First-principles data

[DFT-r2SCAN] amorphous Si54Zn34Sr12 oxide (remark: a learned potential made the glass): static dielectric constant = 7.24
[DFT-r2SCAN] amorphous Hf58Sc30Al12 oxynitride with 43% N (remark: a learned potential made the glass): static dielectric constant = 22.1
[DFT-r2SCAN] amorphous Hf–Ti–Ge–Zr–O (17.7 at.% Hf, 6.3 at.% Ti, 5.7 at.% Ge, 3.7 at.% Zr and 66.7 at.% O) (remark: a learned potential made the glass): static dielectric constant = 18.4
[DFT-r2SCAN] amorphous Si–Al–O (26.7 at.% Si, 8 at.% Al and 65.3 at.% O) (remark: a learned potential made the glass): static dielectric constant = 4.55
[DFT-r2SCAN] amorphous GeAsTeSe (atomic ratio Ge:As:Te:Se = 22:27:36:15) (remark: a learned potential made the glass): static dielectric constant = 17.7
[DFT-r2SCAN] amorphous Ta–Ti–Hf–O (14 at.% Ta, 11.5 at.% Ti, 5.6 at.% Hf and 69 at.% O) (remark: a learned potential made the glass): static dielectric constant = 21.4
[DFT-r2SCAN] amorphous Bi–Te–O (4.1 at.% Bi, 29.9 at.% Te and 66 at.% O) (remark: a learned potential made the glass): static dielectric constant = 23.3
[DFT-r2SCAN] amorphous Hf67Si27Ti6 oxide (remark: a learned potential made the glass): static dielectric constant = 13.7
[DFT-r2SCAN] amorphous Zr–Ta–O (22.9 at.% Zr, 8.9 at.% Ta and 68.2 at.% O) (remark: a learned potential made the glass): static dielectric constant = 22.5
[DFT-r2SCAN] amorphous Ti51Mg49 oxide (remark: a learned potential made the glass): static dielectric constant = 20.3
[DFT-r2SCAN] amorphous Zn53Sn25Ga15In7 oxide (remark: a learned potential made the glass): static dielectric constant = 14.7
[DFT-r2SCAN] amorphous Al–Hf–Y–O (24.3 at.% Al, 9.9 at.% Hf, 3.8 at.% Y and 62 at.% O) (remark: a learned potential made the glass): static dielectric constant = 11.8
[DFT-r2SCAN] amorphous GeSbTeSe (atomic ratio Ge:Sb:Te:Se = 14:29:13:44) (remark: a learned potential made the glass): static dielectric constant = 24.5
[DFT-r2SCAN] amorphous Si–Al–B–O–N (30.1 at.% Si, 7.1 at.% Al, 2.4 at.% B, 32.6 at.% O and 27.8 at.% N) (remark: a learned potential made the glass): static dielectric constant = 6.47
[DFT-r2SCAN] amorphous Ge–Ta–Te–O (12.5 at.% Ge, 8.3 at.% Ta, 11.2 at.% Te and 68.1 at.% O) (remark: a learned potential made the glass): static dielectric constant = 14.0
[DFT-r2SCAN] amorphous Hf59Al30Ti11 oxide (remark: a learned potential made the glass): static dielectric constant = 16.1